Computed values

formula, case, theory, result
gaseous Al(C8H19N2)Cl2 (C8H19N2 has SMILES CN(C)CC[N-]C(C)(C)C), "from the crystal with space group P21, 2 formula units per primitive cell", rev-vdW-DF2, permanent electric dipole moment (μ) 5.81 D; average Al-Cl bond distance 2.144 Å; average Al-N bond distance 1.917 Å
gaseous Ta(NH2)5, name: pentaamidotantalum, ωB97M-V without VV10//ωB97X-D3(BJ), net dipole moment 0.17 D